DFT results

| compound | space group | system | functional | reciprocal of the direction-averaged inverse hole effective mass [mₑ] |
|---|---|---|---|---|
| AsP5 | Cm | 2D form, number of layers: 2 | r²SCAN+rVV10 | 0.314 |
| LuTlPo2 | R-3m | - | DFT (r2SCAN) | 0.163 |